First-principles data

clean Si-Co-Si trilayer-terminated CoSi2(111), surface Co atom (bonded to 7 Si, and to Zr of the adsorbate; 0.6 Å below the adsorbate-free surface's top heavy atom; one of 3 alike) beside reacted ZrCl4 (split into Cl3Zr (on Co and Si) and Cl (on Co and Si)), surface coverage 0.91 nm⁻² by PBEsol ΔSCF on r2SCAN+rVV10 geometries (remark: its lab check passed, but had no case like this; other products may be lower) -> ΔBE(Co 2p3/2) vs. the substrate peak -0.13 eV
amorphous SiO2 with 4.1 Si-CH3 per nm², Co atom (in a molecule with no bond to the surface; bonded to 5 C and Co; one of 2 alike) of intact adsorbed dicobalt hexacarbonyl tert-butylacetylene, coverage 0.69 per nm² by HSE06 ΔSCF on r2SCAN+rVV10 geometries (remark: not checked against measurements; one small patch, and a learned potential made the glass; less sure for a transition metal in a compound) -> core-level Co 2p3/2 binding-energy shift (relative to Co bonded to 5 C and Co in gaseous CCTBA) -0.91 eV
bare Co(0001) surface, surface Co atom (bonded to 9 Co, and to Cl of the adsorbate; 0.1 Å above the adsorbate-free surface's top heavy atom; one of 3 alike) beside reacted SiMe3Cl (split into C2H6Si (on Co), CH3 (on Co) and Cl (on Co)), surface coverage 1.19 nm⁻² by RPBE ΔSCF on r2SCAN+rVV10 geometries (remark: its lab check passed, but had no case like this; other products may be lower; about the mean of a spin-split line) -> ΔBE(Co 2p3/2) vs. the substrate peak -0.18 eV
a-Al2O3 functionalized with OH at 7.2 groups/nm², Co atom (bonded to 7 C) of intact adsorbed CoCp(CO)2, surface coverage 0.90 nm⁻² by HSE06 ΔSCF on r2SCAN+rVV10 geometries (remark: not checked against measurements; one small patch, and a learned potential made the glass; the surface is metastable, as it has a lower form; less sure for a transition metal in a compound) -> core-level Co 2p3/2 binding-energy shift (relative to Co bonded to 7 C in gaseous CoCp(CO)2) 0.16 eV
TiSi2(001) (Strukturbericht C54, clean surface), Co atom (bonded to H and 2 C, and to 2 Si and Ti of the surface) of intact adsorbed CoCp2, surface coverage 0.64 nm⁻² by PBEsol ΔSCF on r2SCAN+rVV10 geometries (remark: not checked against measurements; the thin slab distorts; the surface is metastable, as it has a lower form; partly dissociated, with a bond stretched by over 18%; less sure for a transition metal in a compound) -> core-level Co 2p3/2 binding-energy shift (relative to Co bonded to 7 C in gaseous CoCp(CO)2, after adding the adsorbate-free surface's work function) -4.45 eV
(2×1)-reconstructed Si(100) surface with each dimer atom capped by one H, Co atom (in C3CoNO4; bonded to 3 C and N) of reacted Co(CO)3(NO) (inserted into a surface Si-Si bond), surface coverage 0.85 nm⁻² by r2SCAN ΔSCF on r2SCAN+rVV10 geometries (remark: not checked against measurements; other products may be lower; less sure, as electrons probably drifted into a level that the hole pulls down; less sure for a transition metal in a compound) -> shift in cobalt 2p3/2 binding energy from that of cobalt bonded to N and 3 C in Co(CO)3(NO) vapour -2.46 eV, final-state (screening) part of the Co 2p3/2 shift (relative to Co bonded to N and 3 C in gaseous Co(CO)3(NO)) -1.96 eV
Ru(0001), with a quarter layer of O in hcp hollows (2×2), Co atom (bonded to 7 C, and to 2 Ru of the surface) of intact adsorbed CoCp(CO)2, coverage 0.99 per nm² by PBEsol ΔSCF on r2SCAN+rVV10 geometries (remark: not checked against measurements; less sure for a transition metal in a compound) -> core-level Co 2p3/2 binding-energy shift (relative to Co bonded to 7 C in gaseous CoCp(CO)2, after adding the adsorbate-free surface's work function) -1.92 eV
bare Cu(111) surface, Co atom (bonded to 7 C, and to Cu of the surface) of intact adsorbed CoCp(CO)2, surface coverage 1.14 nm⁻² by r2SCAN ΔSCF on r2SCAN+rVV10 geometries (remark: not checked against measurements; less sure for a transition metal in a compound) -> core-level Co 2p3/2 binding-energy shift (relative to Co bonded to 7 C in gaseous CoCp(CO)2, after adding the adsorbate-free surface's work function) -2.53 eV, initial-state part of the Co 2p3/2 shift (relative to Co bonded to 7 C in gaseous CoCp(CO)2, after adding the adsorbate-free surface's work function) 0.87 eV, final-state (screening) part of the Co 2p3/2 shift (relative to Co bonded to 7 C in gaseous CoCp(CO)2, after adding the adsorbate-free surface's work function) -3.40 eV
clean (110)-oriented RuAl surface, Co atom (bonded to 6 C, and to 2 Al and 2 Ru of the surface) of intact adsorbed CoCp2, surface coverage 1.00 nm⁻² by PBEsol ΔSCF on r2SCAN+rVV10 geometries (remark: not checked against measurements; partly dissociated, with a bond stretched by over 18%; at best metastable, as a reacted form is lower; less sure for a transition metal in a compound) -> core-level Co 2p3/2 binding-energy shift (relative to Co bonded to 7 C in gaseous CoCp(CO)2, after adding the adsorbate-free surface's work function) -2.99 eV
bare W(110), Co atom (in C6H5CoO; bonded to 6 C, and to 3 W of the surface) of reacted CoCp(CO)2 (split into C6H5CoO (on W) and CO (on W)), coverage 0.88 per nm² by r2SCAN ΔSCF on r2SCAN+rVV10 geometries (remark: not checked against measurements; other products may be lower; less sure for a transition metal in a compound) -> core-level Co 2p3/2 binding-energy shift (relative to Co bonded to 7 C in gaseous CoCp(CO)2, after adding the adsorbate-free surface's work function) -2.70 eV, initial-state part of the Co 2p3/2 shift (relative to Co bonded to 7 C in gaseous CoCp(CO)2, after adding the adsorbate-free surface's work function) 0.62 eV, final-state (screening) part of the Co 2p3/2 shift (relative to Co bonded to 7 C in gaseous CoCp(CO)2, after adding the adsorbate-free surface's work function) -3.32 eV